With rSCAN, we obtain for ZnPtNbLi in F$\bar{4}$3m a formation enthalpy of -0.5 eV atom⁻¹.
With DFT-PBEsol, we obtain for ZnCd$_{2}$MgS$_{4}$ in Pm a formation enthalpy of -0.9 eV atom⁻¹.